Q: What does MACE-MPA-0 (machine-learned potential) give for Co1 Mn1 Ni1 Pd1 (Pmmm)?
A: The minimum optical phonon frequency ω$_{min}$ at the Γ point (imaginary modes negative) is 133.8 cm⁻¹.

Task: estimate the MACE-MPA-0 (machine-learned potential) result for Ni1 Si1 V6 (Pm$\bar{3}$).
Answer: heat of formation -0.3 eV/atom

Q: What does DFT-PBE give for Li1 Rb2 S4 V1 (Fddd)?
A: The CBM effective mass is 1.73 m₀.

Task: estimate the PBE+U result for NaFeHf2F11 (C2/m).
Answer: magnetic moment 0.3 μB/atom